At the rev-vdW-DF2 level, SiHOC(CF3)(CHC(CF3)(O))/Rh(111) shows a net Bader charge on the adsorbate of -0.09 e, a work function change on adsorption (one adsorbate per 1.57 nm²) of 0.21 eV and a highest harmonic wavenumber of the adsorbate of 3044 cm-1.
At the r2SCAN meta-GGA level, an O atom (bonded to 3 In and 1 Ga; 2.79 Å from the defect) at an O vacancy holding one H (charge -1; as H on metal; the missing O was bonded to 2 In and 1 Ga; nearest metals Ga at 2.0 Å, In at 2.7 Å, In at 3.0 Å, In at 3.1 Å and In at 3.4 Å) in amorphous phase of In-Ga-Zn-O with 10:1:1 cation stoichiometry (remark: not checked against measurements; a learned potential made the glass; it may ionize in a larger cell; metals trap two of the electrons, and in HSE06 such forms are almost never as stable as charge +1; includes a lasting rearrangement of the glass; without the cell's charged background, about 0.2 eV higher per unit of positive charge; with the core hole its sign may differ) shows an initial-state O 1s binding-energy shift (relative to its element's mean in the defect-free film) of 0.35 eV and an initial-state O 1s binding-energy shift (relative to the same atom without the defect) of 0.29 eV.
At the transition-state theory on PBEsol level, one Mo atom adsorbed on the Ti(0001) slab with an applied equibiaxial tensile strain of 1.5% (remark: not checked against measurements; a lower route may have been missed; functionals disagree on its spin) shows a rate per path of hopping in the easiest direction (25 °C) of 2.4e+08 s⁻¹, a rate per path of hopping in the easiest direction (100 °C) of 1.4e+09 s⁻¹, a rate per path of hopping in the easiest direction (250 °C) of 1.1e+10 s⁻¹ and a rate per path of hopping in the easiest direction (400 °C) of 3.5e+10 s⁻¹.
According to r2SCAN on r2SCAN+rVV10 geometries, a Mo atom (in F4H3MoN2; bonded to 4 F and N, and to N of the surface) of the adsorbed product of the step N-MoF5* + N2H4 → N-MoF4(NHNH2)* + HF (earlier: MoF6 binds at N-H and loses F as HF) on (0001)-oriented β-Si3N4 with surface concentrations of 6.0 × 10¹⁴ NH2/cm² and 6.0 × 10¹⁴ NH/cm² (adsorbed at a surface density of 0.67 × 10¹⁴ per cm²) (remark: the product may have lower forms; less sure, as electrons probably drifted into a level that the hole pulls down) has a Bader charge of Mo (with the core hole, counting its charge) of 2.37 e and an adsorbate's gain of Bader electrons with the core hole (which overstates the charge transfer) of 0.62.
According to CCSD(T)//PBE0-D3(BJ), the gas-phase reaction cymene → cyclo[C(C(CH2)(CH3))CHCHC(CH3)CHCH] + H2 (cymene: p-cymene) (remark: not checked against measurements) has a reaction enthalpy at 298 K of 114.9 kJ/mol.
At the HSE06 hybrid DFT level, an O vacancy with extra NH, near the a-HfO2/a-InGaZn4O7 interface (at a depth of 0.2 Å in amorphous HfO2 from interface 1) (remark: one site in one model; the passivant doesn't stay bonded at the defect; includes a wider rearrangement of the stack; this method missed its lab check) shows a transition level above valence band of amorphous InGaZn4O7 (+4/+3) of 1.07 eV.
At the ωB97M-V/SMD//B3LYP-D4 level, the second intermediate in the aqueous cleavage of the Si-N bond of Si(NH2)2F-NHSiH3 (a cluster model of silicon nitride) by two HF (3 further explicit waters, etchant at 1 mol/L, its parts already together, associative path; at this point: adduct) shows a Si-N Wiberg bond order (bond to the leaving group) of 0.85, an intrinsic atomic orbital charge on the central Si of 1.90 e and an intrinsic atomic orbital charge on the leaving N of -1.17 e.
According to r2SCAN+rVV10//rev-vdW-DF2, the elementary reaction Si3H8* → SiH3SiH2SiH2* + H* on the Si-terminated (111) surface of C54-phase TiSi2 at a preadsorbed Cl coverage of 10.3 nm⁻² (A = 1.36 nm²) (remark: the same calculation in rev-vdW-DF2 missed its lab check on clean surfaces' barriers; the surface itself rearranges; the layer rearranges into a lower form than its reference; an adsorbed state may be short-lived; the layer has a lower arrangement that the search missed; counts from the reactant's rearranged layer; the top may be too high, as its layer is in a higher form than the reactant's; may include a further rebuilding of the surface) has a reverse activation barrier from the separately adsorbed products of 2.12 eV.
According to DFT (PBEsol), tetragonal Hf0.5Zr0.5O2:Si (P42/nmc, Si at 6.25% of cations) (0% biaxial strain relative to the polar phase's (001) plane, lowest-energy orientation for this phase, one Hf15Zr15Si2O64 SQS cell) (remark: the same calculation in r2SCAN+rVV10 missed its lab check; the monoclinic phase is strongly distorted; the tetragonal cell is distorted, and is tetragonal only on average) has an energy relative to the monoclinic film of 9.7 meV per formula unit.
At the r2SCAN meta-GGA level, a Zn atom (neighbours O at 1.86, 1.93 and 2.12 Å; nearest metal In at 2.89 Å; 1.92 Å from the defect) at an O vacancy (charge +1; the missing O was bonded to 2 In and 2 Zn; nearest metals Zn at 1.9 Å, In at 2.0 Å, In at 2.1 Å, Zn at 2.3 Å and Zn at 3.1 Å) in non-crystalline In-Zn oxide of metal composition In:Zn = 1:1 (remark: not checked against measurements; a learned potential made the glass; it may ionize in a larger cell; the isotropic part lacks core polarization; this form is never the stable one in HSE06) shows an isotropic ⁶⁷Zn hyperfine coupling of 112 MHz, a principal ⁶⁷Zn hyperfine value (smallest in size) of 103 MHz, a principal ⁶⁷Zn hyperfine value (middle in size) of 107 MHz and a principal ⁶⁷Zn hyperfine value (largest in size) of 124 MHz.
According to optB86b-vdW, bilayer 1T-SnS2 with antiparallel AbC–CbA stacking order (registry given bottom first, anions in caps) (remark: not checked against measurements; sensitive to the choice of valence shells) has an energy relative to AbC AcB stacking of 82.91 meV per unit cell and an interlayer spacing between the facing atomic planes of 3.695 Å.
At the r2SCAN+rVV10 level, Ti-doped monoclinic Hf0.5Zr0.5O2 (P21/c) with 6.25% of cation sites substituted (+2% biaxial strain relative to the polar phase's (001) plane, lowest-energy orientation for this phase, one Hf15Zr15Ti2O64 SQS cell) shows an effective coordination number of Ti of 5.5, a mean bond length of Ti of 1.995 Å, an effective coordination number of Hf of 6.7, a mean bond length of Hf of 2.124 Å, an effective coordination number of Zr of 6.7 and a mean bond length of Zr of 2.134 Å.
At the r2SCAN+rVV10 level, MoCl5 adsorbed on a full inhibitor layer of 1,2,4-triazole (bound by triazole → C2H3N3*; 2.6 per nm²), less one molecule per cell, on bare Mo(110) (1.54 nm² cell) (remark: not checked against measurements) shows a molecular adsorption energy (negative if bound) of -7.21 eV.
According to RPBE//r2SCAN+rVV10, the reaction 1/2 F2(g) → F(surface) on Ru(0001) precovered with 1/4 ML O in hcp hollow sites (2×2) after adsorption of 4.0 F atoms per nm² (cell area 1.01 nm²) (remark: r2SCAN+rVV10 missed its lab check) has a mean reaction energy (from zero up to this coverage) of -2.65 eV.
At the PBEsol on HSE06 geometries level, a Si dangling bond (backed by three N) (charge +1; 2.5 Å into the amorphous Si3N4 from the interface; nearest its centre are Si at 0.0 Å, N at 1.7 Å and N at 1.7 Å) in a stack of SiO2/Si3N4 (model 2) (remark: atoms' shifts narrowly missed their lab check; one small model of the interface) shows an initial-state Si 2p binding-energy shift caused by the defect (one atom 0.0 Å from the defect's centre) of 1.94 eV, an initial-state N 1s binding-energy shift caused by the defect (mean over 2 atoms 1.7 Å from the defect's centre, the lower in value of 2 sorts there) of 1.27 eV, an initial-state N 1s binding-energy shift caused by the defect (one atom 1.7 Å from the defect's centre, the higher in value of 2 sorts there) of 1.41 eV, an initial-state N 1s binding-energy shift caused by the defect (one atom 2.6 Å from the defect's centre) of 1.04 eV, an initial-state Si 2p binding-energy shift caused by the defect (mean over 2 atoms 2.7 Å from the defect's centre) of 0.96 eV and an initial-state Si 2p binding-energy shift caused by the defect (one atom 3.0 Å from the defect's centre) of 0.69 eV.
At the HSE06 hybrid DFT level, the As_Si–V_O center in α-quartz silicon(IV) oxide (P3221) (total magnetization (μB): 0 for q = +1, 1 for q = 0, metastable minimum for q = 0) (remark: one vibration describes it poorly; such values missed their lab check) shows a Huang Rhys factor (charge +1, from the geometry of charge 0) of 81, an effective phonon energy (charge +1, along the +1/0 configuration coordinate) of 33 meV, an effective phonon energy (charge 0, along the +1/0 configuration coordinate) of 18 meV and an emission width at 0 K (hole capture at charge 0) of 0.54 eV.
According to DD-r2SCAN, the Br_O defect in c-diindium trioxide (global-minimum configuration found for each charge state) (remark: not checked against measurements) has a lowest principal value of the elastic dipole (positive if it expands the crystal) (charge +1, Fermi level at the valence band top) of 12.9 eV, a middle principal value of the elastic dipole (positive if it expands the crystal) (charge +1, Fermi level at the valence band top) of 16.3 eV and a highest principal value of the elastic dipole (positive if it expands the crystal) (charge +1, Fermi level at the valence band top) of 26.1 eV.
At the DFT (PBEsol) level, wurtzite BeO with Zn on 4.17% of the cation sites (stress-free, one quasi-random Be46Zn2O48 cell, single domain) (remark: not checked against measurements) shows an elastic constant C11 of 416 GPa, an elastic constant C12 of 126 GPa, an elastic constant C13 of 95 GPa, an elastic constant C33 of 453 GPa and an elastic constant C44 of 129 GPa.
According to transition-state theory on RPBE with r2SCAN+rVV10's prefactor, one Ir atom adsorbed on the Cu(110) slab with an applied equibiaxial tensile strain of 1.5% (remark: not checked against measurements; the adatom is metastable, as it's lower once it enters or rearranges the surface) has a rate per path of hopping in the second easiest direction (25 °C) of 7.4e-22 s⁻¹, a rate per path of hopping in the second easiest direction (100 °C) of 3.9e-15 s⁻¹, a rate per path of hopping in the second easiest direction (250 °C) of 1.8e-07 s⁻¹ and a rate per path of hopping in the second easiest direction (400 °C) of 0.0031 s⁻¹.
According to r2SCAN meta-GGA, interstitial Na at the Si core of the basal 90° Shockley partial in SiC (P63mc) (4H polytype, Burgers vector 1/3⟨1-100⟩, line along ⟨11-20⟩, glide plane (0001), core structure: glide set, with the double-period reconstruction, one defect per 12.3 Å of line) has a distance from Na to its nearest atom (at the core, charge +1) of 2.17 Å, a Löwdin charge of Na (at the core, charge +1) of 0.80 e, a distance of its best site from the core's centre (charge +1) of 1.4 Å and an excess Voronoi volume of its best site in the clean core (charge +1) of 5.0 %.
At the RPBE ΔSCF on r2SCAN+rVV10 geometries level, an N atom (in NH3, which has no bond to the surface; bonded to 3 H; accepting an H bond from O) of reacted NH2 (turned into NH3 (with H from the slab, with no bond to the surface)) on (111) surface of TiN with a full oxygen overlayer where the next nitrogen layer would lie and hydrogen on every third oxygen atom (adsorbed at a surface density of 1.08 × 10¹⁴ per cm²) (remark: its lab check passed, but had no case like this; an idealized termination; other products may be lower; a charge-transfer final state, so the main line may lie higher) shows a core-level N 1s binding energy (from the Fermi level, calibrated to one measured line) of 400.65 eV and a core-level N 1s binding-energy shift (relative to the substrate's own line) of 3.43 eV.
According to rev-vdW-DF2, a 4-atom Pt cluster on bare MgO(100) (lowest form found, unreacted with the surface) (remark: the same calculation in r2SCAN+rVV10 missed its lab check) has a binding energy per atom against isolated adatoms (positive if bound) of 1.15 eV, an energy to detach one atom as an isolated adatom of 1.78 eV, an energy per atom relative to the bulk metal of 2.10 eV and an energy to split into adsorbed clusters of 2 and 2 atoms of 2.95 eV.
At the r2SCAN + Boltzmann transport with a constant mean free path level, Li2BaMg2Ge2 (R-3m) (r2SCAN structure) (remark: not checked against measurements; its Fermi surface is small, so slight doping could change this greatly) shows a transverse orbital magnetoresistance Δρ/ρ (averaged over three axes, with field times mean free path at 100 T nm) of 5.3 %, a transverse orbital magnetoresistance Δρ/ρ (averaged over three axes, with field times mean free path at 1000 T nm) of 220 %, a longitudinal orbital magnetoresistance Δρ/ρ (averaged over three axes, with field times mean free path at 100 T nm) of 1.8 % and a longitudinal orbital magnetoresistance Δρ/ρ (averaged over three axes, with field times mean free path at 1000 T nm) of 30 %.
According to B2GP-PLYP-D3(BJ)//ωB97X-D3(BJ), the gas-phase dissociative ionization e⁻ + SiMeCl2 → SiCl2 + CH3⁺ + 2 e⁻ (remark: not checked against measurements) has a thermochemical threshold energy at 0 K of 11.80 eV.
According to HSE06 ΔSCF on r2SCAN+rVV10 geometries, a surface N atom (bonded to H and 2 Hf, and to Mo of the adsorbate; level with the adsorbate-free surface's top heavy atom) beside the adsorbed product of the step N-H* + MoO2Cl2 → N-MoO2Cl* + HCl on aminated (001)-oriented monoclinic HfO2 with surface densities of 3.8 nm⁻² for bridging NH2 and 3.8 nm⁻² for bridging OH (adsorbed at a surface density of 0.95 × 10¹⁴ per cm²) (remark: its lab check passed, but had no case like this; the surface is metastable, as it has a lower form; the product may have lower forms) has a core-level N 1s binding energy (from the vacuum level of the adsorbate-free surface, calibrated to one measured line) of 401.21 eV.
According to HSE06 on r2SCAN+rVV10 geometries, vacancy-compensated Ba-doped HfO2 in the antipolar Pbca structure, 3.12% Ba on cation sites, 1.56% V_O on O sites (-1% biaxial strain relative to the polar phase's (001) plane, lowest-energy orientation for this phase, one Hf31BaO63 SQS cell) (remark: not checked against measurements) has an energy relative to the polar Pca21 film of -22.7 meV per formula unit.
According to r2SCAN ΔSCF on r2SCAN+rVV10 geometries, a C atom (in CO; bonded to O, and to 3 Co of the surface) of reacted Mo(CO)6 (split into C5MoO5 (on Co) and CO (on Co)) on uncovered (0001) face of cobalt (adsorbed at a surface density of 1.19 × 10¹⁴ per cm²) (remark: not checked against measurements; other products may be lower) has a core-level C 1s binding-energy shift (relative to C bonded to O and Mo in gaseous hexacarbonylmolybdenum, after adding the adsorbate-free surface's work function) of -3.16 eV, an initial-state part of the C 1s shift (relative to C bonded to O and Mo in gaseous hexacarbonylmolybdenum, after adding the adsorbate-free surface's work function) of -0.23 eV and a final-state (screening) part of the C 1s shift (relative to C bonded to O and Mo in gaseous hexacarbonylmolybdenum, after adding the adsorbate-free surface's work function) of -2.93 eV.
According to DFT-LDA, a (001)-oriented rock-salt SrO/BaO superlattice (3 and 1 cation planes in turn, stress-free, space group P4/mmm, pseudocubic axes a ≤ b, single domain at 0 K and fixed strain) (remark: not checked against measurements) has a permittivity between fields of ±1 MV/cm (normal to the layers) of 72.8, a polarization induced by 1 MV/cm (normal to the layers) of 6.36 μC/cm² and an energy density stored at 1 MV/cm (normal to the layers) of 1.94 J/cm³.
According to CCSD(T)//ωB97X-D3(BJ), gaseous SeCl(NMe2) (name: chloro(dimethylamido)selenium) (remark: not checked against measurements) has a vertical ionization energy of 8.79 eV, an adiabatic ionization energy of 8.22 eV, an adiabatic electron affinity (the anion is in loosely held pieces) of 1.61 eV and an anion vertical detachment energy (the anion is in loosely held pieces) of 4.15 eV.
According to ωB97X-D3(BJ), the gas-phase oxidative addition Ir(acac)(CO) + H2O → IrH(acac)(OH)(CO) (acac: acetylacetonate) has a reaction entropy at 298 K and 1 bar of -150.1 J/(mol K) and a zero-point contribution to the reaction enthalpy of 5.1 kJ/mol.
According to r2SCAN-D4//ωB97X-D3(BJ), the gas-phase dissociative ionization e⁻ + InH3(AsH3) → InH3⁺ (as loosely held pieces) + AsH3 + 2 e⁻ (remark: not checked against measurements) has a thermochemical threshold energy at 0 K of 9.83 eV.
According to LAK on r2SCAN geometries, a Zn atom (bonded to 3 O; to 4 O without the defect; 2.34 Å from the defect) at an O vacancy (charge 0; the missing O was bonded to 1 Ga and 3 Zn; nearest metals Zn at 1.5 Å, Ga at 1.5 Å, Zn at 2.0 Å, Zn at 2.3 Å and Zn at 3.4 Å) in amorphous In-Ga-Zn oxide (In:Ga:Zn = 1:3:6) (remark: such values missed their lab check; a learned potential made the glass) has a quadrupole coupling C_Q of ⁶⁷Zn of 54.8 MHz.